DFT results

indium sulfide (Cm)
functional: hybrid DFT (HSE06)
mean distance from the In site to its 4 nearest neighbours: 2.481 Å